{"compound": "Ti2MoGa2", "space_group": "P4/mbm", "system": "Ge substituting for Ga, 1 in 12", "method": "PET-MAD-S 1.6 (machine-learned potential)", "ΔE_sub [eV]": -0.7}
{"compound": "D019 Ir3Mo", "system": "Cu_Mo, 1 in 6", "method": "PET-OMat-S (machine-learned potential)", "ΔE_sub [eV]": 1.5}
{"compound": "Mo3ReSe8", "space_group": "Imm2", "system": "As_Se (site 4 of 4), 1 in 16", "method": "r2SCAN+D3(BJ)", "ΔE_sub [eV]": 0.1}
{"compound": "Ba2N2Ru", "space_group": "I4/mmm", "system": "Lu_Ba, 1 in 10", "method": "HSE06", "remark": "doubtful: it includes the strain energy of another functional's geometry", "ΔE_sub [eV]": -0.3}
{"compound": "AgAlY", "space_group": "P31m", "system": "Pb_Ag (next to 6 Al and 3 Y), 1 in 9", "method": "HSE06", "remark": "doubtful: it includes the strain energy of another functional's geometry", "ΔE_sub [eV]": 0.5}
{"compound": "Cu4MnTe4", "space_group": "I-42m", "system": "Re_Mn, 1 in 4", "method": "PBEsol", "ΔE_sub [eV]": 1.8}
{"compound": "copper metasilicate", "space_group": "P21/m", "system": "Re_Cu, 1 in 6", "method": "rev-vdW-DF2", "remark": "not the ground state", "ΔE_sub [eV]": 2.0}
{"compound": "CuLi2O4Rh", "space_group": "P2/m", "system": "Au_Cu, 1 in 4", "method": "r2SCAN", "remark": "doubtful", "ΔE_sub [eV]": 1.7}
{"compound": "Cd2SSe2Zn", "space_group": "P3m1", "system": "Al_Zn, 1 in 4", "method": "r2SCAN", "ΔE_sub [eV]": 0.7}
{"compound": "InIrY4", "space_group": "F-43m", "system": "Ag_Ir, 1 in 4", "method": "MS-B86bl", "remark": "doubtful: it includes the strain energy of another functional's geometry", "ΔE_sub [eV]": 1.3}
{"compound": "NTiZr3", "space_group": "R-3m", "system": "O_N, 1 in 7", "method": "HSE06", "ΔE_sub [eV]": -2.0}
{"compound": "β-tellurium monoiodide", "system": "Sb_Te (5-fold site), 1 in 12", "method": "rVV10", "ΔE_sub [eV]": 0.2}
{"compound": "D024 TiPt3", "space_group": "P63/mmc", "system": "Hf substituting for Ti (site 2 of 2), 1 in 8", "method": "PBEsol", "ΔE_sub [eV]": -0.7}
{"compound": "C8NbTa4V3", "space_group": "Pmm2", "system": "B_C (site 4 of 6), 1 in 16", "method": "HSE06", "ΔE_sub [eV]": 0.1}
{"compound": "β-zinc diphosphide", "space_group": "P21/c", "system": "Au_P (site 4 of 4), 1 in 16", "method": "HSE06", "remark": "doubtful: it includes the strain energy of another functional's geometry", "ΔE_sub [eV]": 1.7}
{"compound": "O7Ru2Sr2", "space_group": "I41/amd", "system": "N_O (next to 4 Sr), 1 in 28", "method": "r2SCAN", "remark": "doubtful", "ΔE_sub [eV]": 5.3}
{"compound": "In3N2P", "space_group": "Cmc21", "system": "Mg substituting for In (site 3 of 3), 1 in 12", "method": "HSE06", "remark": "doubtful: it includes the strain energy of another functional's geometry", "ΔE_sub [eV]": -0.5}
{"compound": "Al2Ga4N3P3", "space_group": "P2", "system": "Sn_P (next to 4 Ga), 1 in 6", "method": "AM05", "remark": "doubtful: it includes the strain energy of another functional's geometry", "ΔE_sub [eV]": 2.6}
{"compound": "palladium ditelluride", "space_group": "P-3m1", "system": "Ca_Pd, 1 in 9", "method": "HSE06", "ΔE_sub [eV]": 0.0}
{"compound": "ordered Mg0.375Zn0.625S", "space_group": "P3m1", "system": "N_S (site 5 of 8), 1 in 24", "method": "HSE06", "remark": "doubtful: it includes the strain energy of another functional's geometry", "ΔE_sub [eV]": 4.1}
{"compound": "Mo4Ni3", "space_group": "Cmmm", "system": "Mn_Mo (15-fold site), 1 in 16", "method": "HSE06", "remark": "doubtful", "ΔE_sub [eV]": -2.2}
{"compound": "Ir3V2Zn", "space_group": "P4/mmm", "system": "Cu_Zn, 1 in 4", "method": "MS0", "remark": "doubtful: it includes the strain energy of another functional's geometry", "ΔE_sub [eV]": 0.6}
{"compound": "lithium oxide", "space_group": "P42/mnm", "system": "N_O, 1 in 8", "method": "PBEsol", "ΔE_sub [eV]": 5.7}
{"compound": "Au2MgMn", "space_group": "P4/mmm", "system": "Zn_Mg, 1 in 8", "method": "SevenNet-l3i5 (machine-learned potential)", "ΔE_sub [eV]": 0.5}